First-principles data

r2SCAN run on GaRh₃La₂ in R3̄m finished: colour CIELAB (L*) = 79, colour CIELAB (a*) = 2, colour CIELAB (b*) = 4, colour CIELAB (C*) = 5